When the (CH3)3CNH2* → CH3C(CH2)(CH3)NH2* + H* step on the (0001) facet of Ru precovered with 1.3 hfac per nm² (1.59 nm² cell, hfac: hexafluoroacetylacetonate) is calculated with r2SCAN+rVV10//rev-vdW-DF2 (remark: the same calculation in rev-vdW-DF2 missed its lab check on clean surfaces' barriers; any barrier to entering the layer is left out), the transition-state energy referenced to the vapor-phase reactant is -1.78 eV.